DFT results

According to r2SCAN, Ga<sub>4</sub>AuAg<sub>4</sub> (I4/mmm) has a Fermi-level density of states of 0.31 per eV per atom.